First-principles data

1. reaction Al(Me-amd)Cl* → Al(Me-amd)* + Cl* on Al/Cu-terminated θ-CuAl2(101), Me-amd: N,N'-dimethylacetamidinate: harmonic transition-state theory on r²SCAN+rVV10//rev-vdW-DF2 (remark: the same calculation in rev-vdW-DF2 missed its lab check on barriers) lg(k_fwd/s⁻¹) at 200 °C 9.6, lg(k_fwd/s⁻¹) at 300 °C 10.4, lg(k_fwd/s⁻¹) at 400 °C 10.9, log10 kb (s⁻¹ per site, unit coverages) at 300 °C 11.0
2. the reaction Mo(EtCp)* + O* → Mo* + cyclo[C(CH2CH3)(O)CHCHCHCH]* on Mo(110): harmonic transition-state theory on rev-vdW-DF2 (remark: this method missed its lab check on barriers; an adsorbate's ring lies on the surface, and has nearly left its metal; a lower path, on which other bonds change too, may exist) log10 of the forward rate constant in site⁻¹ s⁻¹ at 200 °C and unit coverages -15.6, log10 of the forward rate constant in site⁻¹ s⁻¹ at 300 °C and unit coverages -10.5, log10 of the forward rate constant in site⁻¹ s⁻¹ at 400 °C and unit coverages -6.9
3. the reaction CH2CH* + O* → C2H2* + OH* on Rh(100): harmonic transition-state theory on r²SCAN+rVV10//rev-vdW-DF2 (remark: the same calculation in rev-vdW-DF2 missed its lab check on barriers; a lower path, on which other bonds change too, may exist) log10 of the forward rate constant in site⁻¹ s⁻¹ at 200 °C and unit coverages 0.4, log10 of the forward rate constant in site⁻¹ s⁻¹ at 300 °C and unit coverages 2.6, log10 of the forward rate constant in site⁻¹ s⁻¹ at 400 °C and unit coverages 4.2, log10 kb (s⁻¹ per site, unit coverages) at 300 °C -2.4
4. the reaction B2* → 2 B* on Co/Si-terminated CoSi(100): harmonic transition-state theory on r²SCAN+rVV10//rev-vdW-DF2 (remark: the same calculation in rev-vdW-DF2 missed its lab check on barriers; the surface itself rearranges; the saddle has no imaginary mode on a rigid slab; the slab's lower magnetic state isn't used) lg(k_fwd/s⁻¹) at 200 °C -5.8, lg(k_fwd/s⁻¹) at 300 °C -2.5, lg(k_fwd/s⁻¹) at 400 °C -0.1
5. reaction Al(CH3CH(CH2)CH3)F2* → Al(CH3CH(CH2)CH3)F* + F* on Al-terminated D023-ZrAl3(110): harmonic transition-state theory on r²SCAN+rVV10//rev-vdW-DF2 (remark: the same calculation in rev-vdW-DF2 missed its lab check on barriers) lg(k_fwd/s⁻¹) at 200 °C 7.1, lg(k_fwd/s⁻¹) at 300 °C 8.1, lg(k_fwd/s⁻¹) at 400 °C 8.9, log10 kb (s⁻¹ per site, unit coverages) at 300 °C 10.5, log10 of the reactive sticking coefficient at 300 °C 0.0
6. loss of one I atom from adsorbed SiICH2CHCH2 to the Co/Si-terminated CoSi2(110) surface, leaving SiCH2CHCH2* and I*: harmonic transition-state theory on RPBE//rev-vdW-DF2 (remark: the surface itself rearranges) lg(k_fwd/s⁻¹) at 200 °C 3.6, lg(k_fwd/s⁻¹) at 300 °C 5.2, lg(k_fwd/s⁻¹) at 400 °C 6.2
7. the reaction Ir(CH2CHCHCH2)(Cp)* → Ir(CH2CHCHCH2)* + (Cp)* on Ir(211) precovered with 7.7 CO per nm², 1.82 nm² cell: harmonic transition-state theory on rev-vdW-DF2 (remark: this method missed its lab check on clean surfaces' barriers; the barrier may be too high, as the path starts above the reactants' lowest state; DFT didn't follow the whole path; may be too fast, as any rise to the separated fragments isn't counted) lg(k_fwd/s⁻¹) at 200 °C -8.3, lg(k_fwd/s⁻¹) at 300 °C -4.7, lg(k_fwd/s⁻¹) at 400 °C -2.1, log₁₀ of the reaction probability per gas-surface collision at 300 °C, without blocking by the layer -0.1
8. the reaction SiH3Cl* → SiH2Cl* + H* on Si-terminated C54-TiSi2(111) precovered with 4.4 CH3CH(CH3)O per nm², 1.36 nm² cell: harmonic transition-state theory on optB88-vdW//rev-vdW-DF2 (remark: the same calculation in rev-vdW-DF2 missed its lab check on clean surfaces' barriers; the surface itself rearranges; the layer rearranges into a lower form than its reference; an adsorbed state may be short-lived; the layer has a lower arrangement that the search missed; counts from the reactant's rearranged layer; the top may be too high, as its layer is in a higher form than the reactant's; the search may have missed a lower arrangement of the layer) lg(k_fwd/s⁻¹) at 200 °C 4.5, lg(k_fwd/s⁻¹) at 300 °C 5.5, lg(k_fwd/s⁻¹) at 400 °C 6.2
9. the reaction Ta(CH3O)4(NH2)* → Ta(CH3OH)(CH3O)3(NH)* on N-terminated ε-TaN(10-11): harmonic transition-state theory on optB88-vdW//rev-vdW-DF2 (remark: the same calculation in rev-vdW-DF2 missed its lab check on barriers; a bond is so stretched that an adsorbate may be little more than its pieces) lg(k_fwd/s⁻¹) at 200 °C -0.1, lg(k_fwd/s⁻¹) at 300 °C 2.1, lg(k_fwd/s⁻¹) at 400 °C 3.6
10. BH2OC(CH3)(CHC(CH3)(O))* → acac* + BH2* on Ru(10-11), acac: acetylacetonate: harmonic transition-state theory on optB88-vdW//rev-vdW-DF2 (remark: the same calculation in rev-vdW-DF2 missed its lab check on barriers; a lower, chelated state may have been missed) lg(k_fwd/s⁻¹) at 200 °C 4.2, lg(k_fwd/s⁻¹) at 300 °C 5.7, lg(k_fwd/s⁻¹) at 400 °C 6.7
11. reaction Ni(cyclo[CCHCHCHCH])(Cp)* → Ni(Cp)* + cyclo[CCHCHCHCH]* on Ni/Si-terminated NiSi(010) (axes b < a < c): harmonic transition-state theory on optB88-vdW//rev-vdW-DF2 (remark: the same calculation in rev-vdW-DF2 missed its lab check on barriers; an adsorbate's ring lies on the surface, and has nearly left its metal; the surface itself rearranges; the barrier may be far too high, as the path may not begin at the reactant's lowest pose) lg(k_fwd/s⁻¹) at 200 °C 8.5, lg(k_fwd/s⁻¹) at 300 °C 9.4, lg(k_fwd/s⁻¹) at 400 °C 10.0
12. elementary step SiBrN(CH3)2* + * → N(CH3)2* + SiBr* on Si-terminated Mo5Si3(110): harmonic transition-state theory on optB88-vdW//rev-vdW-DF2 (remark: the same calculation in rev-vdW-DF2 missed its lab check on barriers) lg(k_fwd/s⁻¹) at 200 °C 2.0, lg(k_fwd/s⁻¹) at 300 °C 3.7, lg(k_fwd/s⁻¹) at 400 °C 4.9, log10 kb (s⁻¹ per site, unit coverages) at 300 °C 1.9
13. loss of SiH3 from adsorbed Si3H8, giving SiH3SiH2* and SiH3*, on Si-terminated NbSi2(10-12) already carrying 7.8 CH3O per nm², 1.53 nm² cell: harmonic transition-state theory on rev-vdW-DF2 (remark: this method missed its lab check on clean surfaces' barriers; the surface itself rearranges; an adsorbed state may be short-lived; it may split as it lands; only an estimate, as no saddle converged) lg(k_fwd/s⁻¹) at 200 °C -13.7, lg(k_fwd/s⁻¹) at 300 °C -8.9, lg(k_fwd/s⁻¹) at 400 °C -5.6
14. the reaction Al(CH3CH(CH2)CH3)(Cp)* → Al(Cp)* + CH3CH(CH2)CH3* on Al-terminated Al3Ti(110): harmonic transition-state theory on rev-vdW-DF2 (remark: this method missed its lab check on barriers; no saddle, as the path falls straight to the products) lg(k_fwd/s⁻¹) at 200 °C 10.4, lg(k_fwd/s⁻¹) at 300 °C 10.8, lg(k_fwd/s⁻¹) at 400 °C 11.1, log10 kb (s⁻¹ per site, unit coverages) at 300 °C 10.4
15. reaction Al(CH3CH(CH2)CH3)3* + CuI* → Al(CH3CH(CH2)CH3)3I* + Cu* on Al/Cu-terminated η2-CuAl(001) (axes b < c < a): harmonic transition-state theory on optB88-vdW//rev-vdW-DF2 (remark: the same calculation in rev-vdW-DF2 missed its lab check on barriers; a pose with a barely broken bond is lower; only an estimate, as no saddle converged) log10 of the forward rate constant in site⁻¹ s⁻¹ at 200 °C and unit coverages 5.9, log10 of the forward rate constant in site⁻¹ s⁻¹ at 300 °C and unit coverages 6.9, log10 of the forward rate constant in site⁻¹ s⁻¹ at 400 °C and unit coverages 7.7
16. reaction of adsorbed NH3 with adsorbed I to form adsorbed NH2 and adsorbed HI on the Al-terminated (10-11) facet of Ni2Al3: harmonic transition-state theory on RPBE//rev-vdW-DF2 (remark: the path's real top is probably higher; only an estimate, as no saddle converged) log10 of the forward rate constant in site⁻¹ s⁻¹ at 200 °C and unit coverages -6.0, log10 of the forward rate constant in site⁻¹ s⁻¹ at 300 °C and unit coverages -2.6, log10 of the forward rate constant in site⁻¹ s⁻¹ at 400 °C and unit coverages -0.1, log10 kb (s⁻¹ per site, unit coverages) at 300 °C 8.2
17. the reaction CH3NC(CH3)NCH* → CH3NC(CH3)N* + CH* on Al-terminated NiAl(100): harmonic transition-state theory on RPBE//rev-vdW-DF2 lg(k_fwd/s⁻¹) at 200 °C 6.0, lg(k_fwd/s⁻¹) at 300 °C 7.2, lg(k_fwd/s⁻¹) at 400 °C 8.0, log10 kb (s⁻¹ per site, unit coverages) at 300 °C -4.8
18. elementary step Si2H6* → SiH3SiH2* + H* on the Si termination of tetragonal MoSi2(112) at 5.6 nm⁻² I precoverage, 1.24 nm² cell: harmonic transition-state theory on optB88-vdW//rev-vdW-DF2 (remark: the same calculation in rev-vdW-DF2 missed its lab check on clean surfaces' barriers; the surface itself rearranges; the barrier may be far too high, as the path may not begin at the reactant's lowest pose; the layer rearranges into a higher form than its reference, and a lower one may exist; the search may have missed a lower arrangement of the layer) lg(k_fwd/s⁻¹) at 200 °C 1.4, lg(k_fwd/s⁻¹) at 300 °C 3.1, lg(k_fwd/s⁻¹) at 400 °C 4.3
19. Al(N(CH$_3$)$_2$)2(EtCp)(a) → Al(N(CH$_3$)$_2$)(EtCp)(a) + N(CH$_3$)$_2$(a) on aluminum-terminated RuAl(100): harmonic transition-state theory on rev-vdW-DF2 (remark: this method missed its lab check on barriers; an adsorbate's ring lies on the surface, and has nearly left its metal) lg(k_fwd/s⁻¹) at 200 °C 4.2, lg(k_fwd/s⁻¹) at 300 °C 5.8, lg(k_fwd/s⁻¹) at 400 °C 7.0
20. the reaction WO(C2H5)F3* → WO(C2H4)F3* + H* on W(110): harmonic transition-state theory on rev-vdW-DF2 (remark: this method missed its lab check on barriers) lg(k_fwd/s⁻¹) at 200 °C 6.7, lg(k_fwd/s⁻¹) at 300 °C 7.7, lg(k_fwd/s⁻¹) at 400 °C 8.5, log10 kb (s⁻¹ per site, unit coverages) at 300 °C -0.3
21. the reaction SiH3SiH2SiH2* → SiH3SiH2* + SiH2* on Si-terminated HfSi(210) (axes b < c < a): harmonic transition-state theory on r²SCAN+rVV10//rev-vdW-DF2 (remark: the same calculation in rev-vdW-DF2 missed its lab check on barriers; an adsorbate has partly split; the saddle has no imaginary mode on a rigid slab) lg(k_fwd/s⁻¹) at 200 °C 10.7, lg(k_fwd/s⁻¹) at 300 °C 11.1, lg(k_fwd/s⁻¹) at 400 °C 11.4, log10 kb (s⁻¹ per site, unit coverages) at 300 °C 7.9
22. loss of one H atom from adsorbed SiH2F2 to the Si/Ti-terminated Ti5Si3(0001) surface, leaving SiHF2* and H*: harmonic transition-state theory on rev-vdW-DF2 (remark: this method missed its lab check on barriers; the program warned about an electronic state) lg(k_fwd/s⁻¹) at 200 °C 5.6, lg(k_fwd/s⁻¹) at 300 °C 7.0, lg(k_fwd/s⁻¹) at 400 °C 8.0, log10 kb (s⁻¹ per site, unit coverages) at 300 °C -1.1, log10 of the reactive sticking coefficient at 300 °C 0.0
23. surface reaction AlH(CH3)2(ads) → Al(CH3)2(ads) + H(ads) on Al/Ir-terminated IrAl(110) initially covered with PF3 at 2.9 per nm², 1.02 nm² cell: harmonic transition-state theory on RPBE//rev-vdW-DF2 (remark: a bond is so stretched that an adsorbate may be little more than its pieces; no saddle, as the path falls straight to the products) lg(k_fwd/s⁻¹) at 200 °C 9.4, lg(k_fwd/s⁻¹) at 300 °C 9.9, lg(k_fwd/s⁻¹) at 400 °C 10.3, log10 kb (s⁻¹ per site, unit coverages) at 300 °C 8.0
24. Zn(C2H5)2* dissociation into Zn(C2H5)* and C2H5* on Ni(111): harmonic transition-state theory on optB88-vdW//rev-vdW-DF2 (remark: the same calculation in rev-vdW-DF2 missed its lab check on barriers; it probably has a faster way to split; no saddle, as the path falls straight to the products) lg(k_fwd/s⁻¹) at 200 °C 11.3, lg(k_fwd/s⁻¹) at 300 °C 11.4, lg(k_fwd/s⁻¹) at 400 °C 11.5, log10 kb (s⁻¹ per site, unit coverages) at 300 °C 4.1, log10 of the reactive sticking coefficient at 300 °C 0.0
25. loss of one F atom from adsorbed Hf(NH2)F3 to the Hf/N-terminated HfN(100) surface, leaving Hf(NH2)F2* and F*: harmonic transition-state theory on RPBE//rev-vdW-DF2 lg(k_fwd/s⁻¹) at 200 °C 2.4, lg(k_fwd/s⁻¹) at 300 °C 4.3, lg(k_fwd/s⁻¹) at 400 °C 5.7, log10 kb (s⁻¹ per site, unit coverages) at 300 °C 4.6
26. the reaction RuO4* → RuO3* + O* on Ru/Si-terminated CsCl-type RuSi(110) precovered with 4.1 I per nm², 0.97 nm² cell: harmonic transition-state theory on optB88-vdW//rev-vdW-DF2 (remark: the same calculation in rev-vdW-DF2 missed its lab check on clean surfaces' barriers; the surface itself rearranges; the layer rearranges into a higher form than its reference, and a lower one may exist; an earlier saddle may be higher; may be too fast, as any rise to the separated fragments isn't counted) lg(k_fwd/s⁻¹) at 200 °C 13.0, lg(k_fwd/s⁻¹) at 300 °C 13.1, lg(k_fwd/s⁻¹) at 400 °C 13.1, log₁₀ of the reaction probability per gas-surface collision at 300 °C, without blocking by the layer 0.0
27. the reaction ZrCpCl3* + SiCl3* → ZrCpCl2* + SiCl4* on Si-terminated ZrSi2(021) (axes c < a < b): harmonic transition-state theory on optB88-vdW//rev-vdW-DF2 (remark: the same calculation in rev-vdW-DF2 missed its lab check on barriers; only an estimate, as no saddle converged; further bonds break past the saddle) log10 of the forward rate constant in site⁻¹ s⁻¹ at 200 °C and unit coverages 4.9, log10 of the forward rate constant in site⁻¹ s⁻¹ at 300 °C and unit coverages 6.2, log10 of the forward rate constant in site⁻¹ s⁻¹ at 400 °C and unit coverages 7.2, log10 kb (s⁻¹ per site, unit coverages) at 300 °C 12.4
28. reaction SiH4* → SiH3* + H* on Ni-terminated δ-Ni2Si(100) (axes b < a < c) precovered with 5.7 CO per nm², 1.05 nm² cell: harmonic transition-state theory on r²SCAN+rVV10//rev-vdW-DF2 (remark: the same calculation in rev-vdW-DF2 missed its lab check on clean surfaces' barriers; the layer rearranges into a higher form than its reference, and a lower one may exist; it may split as it lands; no saddle was found on the path) lg(k_fwd/s⁻¹) at 200 °C 13.0, lg(k_fwd/s⁻¹) at 300 °C 13.1, lg(k_fwd/s⁻¹) at 400 °C 13.1
29. decomposition of surface-bound SiH3Cl to surface-bound SiH3 and Cl on Si-terminated IrSi(011) (b < a < c) bearing an Si precoverage of 7.6 per nm², 1.57 nm² cell: harmonic transition-state theory on optB88-vdW//rev-vdW-DF2 (remark: the same calculation in rev-vdW-DF2 missed its lab check on clean surfaces' barriers) lg(k_fwd/s⁻¹) at 200 °C 5.8, lg(k_fwd/s⁻¹) at 300 °C 6.9, lg(k_fwd/s⁻¹) at 400 °C 7.6, log10 of the reactive sticking coefficient at 300 °C -4.5